Formula  Space group  System  experiment  Functional  Remark  Result
Ca2HgO2I2  C2/m  -  -  r²SCAN  -  ΔHf -1.99 eV/atom
WAl8  I4/mmm  -  -  r²SCAN  -  V/N 15.6 Å³ per atom
Mn2FeMoO6  R3, No. 146  -  -  HSE06  doubtful: the run may have ended in a false, metastable or unconverged electronic or spin state  magnetization M 1.00 μ_B/atom
ZrMoCN  R3m, No. 160  -  -  PET-MAD-S 1.6 (machine-learned potential)  -  single-crystal elastic constant C44 143.9 GPa; Poisson's ratio from the Hill-averaged bulk and shear moduli 0.303; longitudinal sound velocity vl (polycrystalline) 7.378 km s⁻¹; speed of sound (shear waves, polycrystal) 3.921 km s⁻¹; elastic Debye temperature θD 580.8 K
TeO2Br2  P4/mmm, No. 123  -  -  r2SCAN+D3(BJ)  -  reflectivity at 589 nm 10.52 %; optical constant n at 589 nm 1.788; extinction coefficient at 589 nm 0.469; optical constant n at 193 nm 1.846; extinction coefficient at 193 nm 0.657
LuRh2Ni  P4/mmm, No. 123  -  -  PET-OMat-S (machine-learned potential)  -  lowest zone-center optical phonon frequency (negative if imaginary) 102.1 cm⁻¹
Sr2PdLiAs2  P-6m2, No. 187  under uniaxial strain of +1% in the [010] direction  -  PET-MAD-S 1.6 (machine-learned potential)  -  V/N 23.7 Å³ per atom
Ti2CoRuGe2  Pmc2_1, No. 26  -  -  PET-OMat-S (machine-learned potential)  -  bulk modulus B 162 GPa
In2Al6As6BiSb  Cm, No. 8  +4.5% [100]/[010] shear strain  -  GGA-PBEsol  doubtful: the gap is so narrow that the bands may be crossed or inverted  calculated band gap Eg 0.05 eV
cubic pyrochlore lead pyrotantalate  -  -  -  AM05  -  calculated band gap Eg 1.64 eV
Cd4Te3Se  P-43m, No. 215  -  -  GGA-PBEsol  -  calculated min. direct gap 0.528 eV
Rb2Ag2HfO4  C222, No. 21  -  -  HSE06  -  average electron effective mass 0.44 mₑ
Au2CoSn  F-43m, No. 216  -  -  HSEsol  -  magnetization M 0.46 μ_B/atom
CBr3F3Ge  C2/m  at 4 GPa  -  r2SCAN+rVV10  -  V/N 19.2 Å³ per atom
TiMoReSe6  P3m1, No. 156  -  -  rVV10  -  magnetization M 0.05 μ_B/atom
Ti7CoCu8  Pmm2, No. 25  -  -  r²SCAN  -  ΔHf -0.10 eV/atom
K2MnSe2  Ibam, No. 72  -  -  HSE06  not the ground state  largest atomic spin magnetic moment 4.531 μB
CrSn4C5  P3m1, No. 156  -  -  GGA-PBEsol  -  V/N 14.9 Å³ per atom
D03 triiron aluminide  -  +1.5% [110] uniaxial strain, lateral dimensions fixed  -  r²SCAN  doubtful  orbital magnetic moment of the most magnetic element 0.064 μB; E(ε) − E(0) 1.510 meV per atom; uniaxial stress (+ tensile, − compressive) 3.134 GPa
Co5CuTi6  Cmmm, No. 65  +1% equibiaxial strain in (100)  -  MACE-MPA-0 (machine-learned potential)  -  V/N 13.5 Å³ per atom
simple cubic antimony  -  -  Sb (R-3m): shear modulus = 20.4 GPa, Young's modulus = 77.9 GPa (as-cast), Poisson's ratio = 0.251  PET-OMAD-S (machine-learned potential)  -  Voigt–Reuss–Hill shear modulus 30.76 GPa; Young's modulus (Voigt–Reuss–Hill average) 79.13 GPa; single-crystal elastic constant C11 144.6 GPa; single-crystal elastic constant C12 20.27 GPa; single-crystal elastic constant C44 18.40 GPa; Poisson's ratio from the Hill-averaged bulk and shear moduli 0.286
Rh2ZnAuBi8  I4/mmm  -  -  GGA-PBEsol  -  density of states N(E) averaged over approximately EF ± 0.4 eV 0.349 states/eV per atom; Voigt–Reuss–Hill shear modulus 22.14 GPa; Young's modulus (Voigt–Reuss–Hill average) 60.81 GPa; single-crystal elastic constant C11 134.2 GPa; single-crystal elastic constant C12 55.38 GPa; single-crystal elastic constant C13 56.03 GPa
CdHgZn4S6  P3m1  -  -  GGA-PBEsol  -  bulk modulus B 70 GPa
La2ScAlO6  C2/m  -  -  vdW-DF2  -  ΔHf -3.80 eV/atom